HSE06 on r²SCAN geometries predicts that an H atom (neighbours Zn at 1.82 Å (which has 3 O), In at 1.85 Å (4 O); nearest O at 2.33 and 2.58 Å) at an O vacancy holding one H (charge 0; as H on metal; the missing O was bonded to 2 In and 1 Ga; nearest metals In at 1.7 Å, In at 2.1 Å, Ga at 2.9 Å, Zn at 3.0 Å and Ga at 3.1 Å) in low-density a-InGaZnO4 (ρ = 5.53 g/cm³) (remark: not checked against measurements; a learned potential made the glass; it may ionize in a larger cell; this form is never the stable one in HSE06) has an isotropic ¹H HFCC of 155 MHz, a smallest-magnitude principal value of the ¹H hyperfine tensor of 152 MHz, a middle eigenvalue of the ¹H hyperfine matrix (ordered by magnitude) of 153 MHz and a principal ¹H hyperfine coupling constant of greatest magnitude of 160 MHz.